Simulation summary

trigonal magnesium selenide (P3₁21)
functional: r²SCAN
computed VBM–CBM gap: 2.4 eV
expt.: MgSe (zinc blende, F-43m): band gap = 4.05 eV (300 K)

trigonal hafnium palladium germanide (HfPdGe) (P31m), substitutional bismuth impurity at the germanium site (Bi_Ge) (next to 6 Hf and 3 Pd), 1 in 9
functional: r²SCAN+SOC
DOS within ~0.4 eV of E_F: 0.322 states/eV per atom

rhombohedral lutetium scandium oxide (LuScO₂) (R3̄m)
functional: PET-OMat-S (machine-learned potential)
atomic volume: 16 Å3/atom

triclinic BaSrPt₂In₄ intermetallic (P1̄)
functional: DFT-LDA
remark: doubtful: it includes the strain energy of another functional's geometry
formation energy per atom: -0.7 eV/atom